## SbVC2, nanosheet, biaxial in-plane strain ε = +2.4%
optB88-vdW results
remark: without LO-TO splitting
highest phonon wavenumber at q = 0 (without LO–TO splitting): 708 cm-1

## MgZnO2 (Pmc21), +2% uniaxial strain along [100]
DFT-PBEsol results
remark: without LO-TO splitting
highest phonon wavenumber at q = 0 (without LO–TO splitting): 544 cm-1

## AlGa5Se6, nanosheet
DFT-PBE results
remark: without LO-TO splitting
highest phonon wavenumber at q = 0 (without LO–TO splitting): 380 cm-1

## AgAuTe (No. 70)
PET-OMAD-S (machine-learned potential) results
remark: without LO-TO splitting
highest phonon wavenumber at q = 0 (without LO–TO splitting): 197 cm-1